We ran DFT-r2SCAN on the (010) surface of PbSnS2 (C2/m) (16.4 Å film) (remark: doubtful: the cells may differ in a second way, such as a distortion that only some of them made, so their differences needn't come from the stated change) and found that its electron affinity is 3.4 eV.

When the (110) surface plane of Rb2TeSe2 (Cmc2_1, No. 36) (film thickness 6.3 Å) is calculated with DFT-r2SCAN, the electron affinity is 2.1 eV.

We ran DFT-HSE06 on the (11-20) surface of CuCoS2 (R-3m) (11.6 Å film) and found that its electron affinity is 4.8 eV.

When the (010) surface plane of InHgCuTe3 (Cm, No. 8) (film thickness 11.1 Å) is calculated with DFT-PBEsol, the electron affinity is 4.1 eV.

We ran r2SCAN+rVV10 on a sheet of InSnSe3 (P-31m) (2 layers) and found that its electron affinity is 5.0 eV.

We ran vdW-DF-C09 on a two-dimensional structure of ScSbSe3 (P2_1/m, No. 11) (2 monolayers) and found that its electron affinity is 4.7 eV.

When the (100) surface plane of ordered Mg0.4Zn0.6Se (I-4m2, No. 119) (film thickness 6.1 Å) is calculated with HISS, the electron affinity is 3.3 eV.

When a neutral vacancy on the Br sublattice (next to 1 Ca and 2 Pb) in a sheet of PbCa2Br6 (27-atom supercell) is calculated with DFT (LDA) (remark: doubtful), the electron affinity is 4.8 eV.

We ran HISS on a sheet of Te2As2Se and found that its electron affinity is 4.0 eV.

We ran DFT-HSE06 on the (11-20) surface plane of TlMgCsCl6 (P312, No. 149) (film thickness 13.3 Å) and found that its electron affinity is 4.8 eV.

When the (101) surface plane of bismuth niobate (I4_1/a, No. 88) (film thickness 9.6 Å) is calculated with DFT-PBEsol, the electron affinity is 3.0 eV.

We ran MS1 on the (110) surface of CsO (Cmce) (15.9 Å film) and found that its electron affinity is 0.6 eV.

When a neutral vacancy on the Se sublattice (3-fold site) in a sheet of Al2Mg2S2Se3 (36-atom supercell) is calculated with DFT-HSE06, the electron affinity is 4.3 eV.

We ran DFT-PBEsol on the (110) surface of In2MnZr2Se6 (C2/m) (10.9 Å film) and found that its electron affinity is 4.5 eV.

When a (001) slab of CdCa2O3 (≈10-Å-thick layer, film plane {110} in the underlying cubic frame, outermost Ca exchanged for Sr) is calculated with PBEsol+D4, the electron affinity is 1.5 eV.

We ran DFT-PBEsol on the (11-20) surface plane of Zn3Hg2SeTe4 (R3m, No. 160) (film thickness 8.7 Å) and found that its electron affinity is 4.1 eV.

We ran vdW-DF2 on the (11-20) surface plane of Sn2Zn2CaSr (P3m1, No. 156) (film thickness 4.7 Å) and found that its electron affinity is 2.4 eV.

We ran HSEsol on the (11-20) surface plane of InScS2 (P6_3/mmc, No. 194) (film thickness 9.2 Å) and found that its electron affinity is 2.8 eV.

We ran DFT (LDA) on the (001) surface plane of CuYS2 (P2_12_12_1, No. 19) (film thickness 12.4 Å) and found that its electron affinity is 4.6 eV.

We ran DFT-HSE06 on the (100) surface plane of AcLi2BS4 (I-42m, No. 121) (film thickness 15.8 Å) and found that its electron affinity is 3.8 eV.

When the (11-20) surface plane of SnLiRbCl6 (P312, No. 149) (film thickness 6.5 Å) is calculated with DFT-r2SCAN, the electron affinity is 4.3 eV.

When the (101) surface plane of MnK2Cl4Br2 (I4/mmm, No. 139) (film thickness 22.6 Å) is calculated with HISS, the electron affinity is 6.0 eV.

When the (110) surface of MgGeN2 (I-42d) (10.0 Å film) is calculated with DFT-r2SCAN, the electron affinity is 3.2 eV.

When the (010) surface plane of Bi2Co2TaSc (Pmn2_1, No. 31) (film thickness 8.6 Å) is calculated with DFT-r2SCAN, the electron affinity is 4.1 eV.

We ran DFT-r2SCAN on the (100) surface plane of ordered CdSe0.5Te0.5 (Pmn2_1, No. 31) (film thickness 8.9 Å) and found that its electron affinity is 4.0 eV.

We ran DFT-PBEsol on the (001) surface plane of AuCsTeSe2 (C2/c, No. 15) (film thickness 14.5 Å) and found that its electron affinity is 3.5 eV.

When a (001) slab of yttrium oxide (ca. 13 Å thick) is calculated with HISS, the electron affinity is 1.2 eV.

We ran DFT-r2SCAN on the (110) surface plane of SnZnCa (F-43m, No. 216) (film thickness 9.3 Å) and found that its electron affinity is 3.5 eV.

When the (100) surface plane of KRbSb2S4 (C2, No. 5) (film thickness 15.2 Å) is calculated with DFT-PBEsol, the electron affinity is 2.9 eV.

We ran DFT-PBEsol on the (11-20) surface plane of InB2P2As (P3m1, No. 156) (film thickness 3.5 Å) and found that its electron affinity is 4.3 eV.

When the (11-20) surface plane of IrBaSbO6 (P312, No. 149) (film thickness 8.0 Å) is calculated with BLYP, the electron affinity is 4.9 eV.

We ran TM on the (010) surface plane of SrH2PbO2Br2 (Cm, No. 8) (film thickness 10.1 Å) and found that its electron affinity is 2.2 eV.